DFT results

Compound	Symmetry	Method	Volume [Å³/atom]
SnGaRh<sub>2</sub>Ba	#107	DFT-r2SCAN	23